shorted metal-ferroelectric-metal structure of Pca2_1 Hf₀.₅Zr₀.₅O₂(001) with Ta-terminated TaN(111) as top and bottom electrodes, ordered-alloy film of 8 cation layers, rocksalt TaN strained to the film lattice, monodomain with sharp interfaces, P relative to cubic fluorite, 1/2 F added per outermost cation at the top interface, P directed toward the top electrode
functional: r2SCAN+rVV10
remark: not checked against measurements; an electrode reconstructed; an electrode reconstructed in the reference capacitor; includes any change in the interface's reconstruction
energy change from the stoichiometric interface (relative to F2 at 0 K, uncorrected): -4.38 eV per F added

reaction Al(CH₃)Cl₂* → AlCl₂* + CH₃* on Al-terminated D0₂₃-ZrAl₃(110)
functional: RPBE//rev-vdW-DF2
Ea from the adsorbed reactant: 0.34 eV
transition-state energy relative to the gas-phase reactant: -0.76 eV